Simulation summary

junction between HgCdS (Hg content 50%) and InP grown on InP(110)
functional: HSE06+SOC
remark: this method failed a lab check: barrier for electrons
electron barrier from the first layer into the second: 0.637 eV

junction between SiGe (Ge content 87.5%) and Si$_{0.9375}$Ge$_{0.03125}$Sn$_{0.03125}$ grown on Si$_{0.75}$Ge$_{0.25}$(001)
functional: HSE06+SOC
electron barrier from the first layer into the second: -0.396 eV
hole barrier from the first layer into the second: 0.726 eV
calculated first layer's gap: 0.654 eV
calculated second layer's gap: 0.985 eV

junction between Hg$_{0.5625}$Zn$_{0.3125}$Mg$_{0.125}$Se and CdMgS (Cd content 62.5%) grown on InP(001)
functional: HSE06+SOC
electron barrier from the first layer into the second: 0.973 eV
hole barrier from the first layer into the second: 0.988 eV
calculated first layer's gap: 0.799 eV
calculated second layer's gap: 2.76 eV

junction between CdS$_{0.125}$Se$_{0.8125}$Te$_{0.0625}$ and CdMgSe (Cd content 62.5%) grown on Zn$_{0.125}$Cd$_{0.875}$Se(001)
functional: HSE06+SOC
electron barrier from the first layer into the second: 0.395 eV
hole barrier from the first layer into the second: 0.365 eV
calculated first layer's gap: 1.32 eV
calculated second layer's gap: 2.08 eV